4H-SiC, Fe interstitial, 4H structure, charge state +2, electron-phonon scattering not included, defect density 1e20 cm^-3; r2SCAN + T-matrix and Boltzmann transport (remark: this method missed its lab check on dopants that give free carriers; the defect's scattering is probably a little low); κL (⊥ c, 300 K) 227 W/(m·K); κph(300 K) along c 198 W/(m·K)
AlN, K replacing Al, charge state -2, free-carrier scattering neglected, defect concentration 1 × 10²⁰ cm⁻³, directionally averaged; r2SCAN + T-matrix and Boltzmann transport (remark: this method missed its lab check on dopants that give free carriers; the defect's scattering is probably a little low); lattice contribution to thermal conductivity at room temperature including boundary scattering with Lb = 20 nm 26.4 W/(m·K); lattice contribution to thermal conductivity at room temperature including boundary scattering with Lb = 100 nm 50.5 W/(m·K); lattice contribution to thermal conductivity at room temperature including boundary scattering with Lb = 1000 nm 76.6 W/(m·K)